First-principles data

| compound | symmetry | functional | average of the 6 shortest interatomic distances from the V site [Å] |
|---|---|---|---|
| HfZrV2Se2Te6 | Pm | rev-vdW-DF2 | 2.687 |
| Ag3VF7 | Cm | PBEsol | 1.850 |